Calculated properties

CaNiSn (P4/nmm, No. 129), +2% strain along the [001] axis, no transverse cell relaxation by DFT-PBEsol => density of states within about 0.2 eV of the Fermi level 0.731 states/eV per atom, energy relative to the unstrained cell 2.258 meV/atom, uniaxial stress, positive in tension 1.722 GPa
Cr$_4$Cd$_2$CAs (P$\bar{3}$m1, No. 164) by DFT-r2SCAN (remark: not the ground state; doubtful) => density of states within about 0.2 eV of the Fermi level 0.890 states/eV per atom, shear modulus (Hill average) 86.04 GPa, Young's modulus (Hill average) 218.3 GPa, elastic constant C11 277.1 GPa, elastic constant C12 88.68 GPa, elastic constant C13 99.51 GPa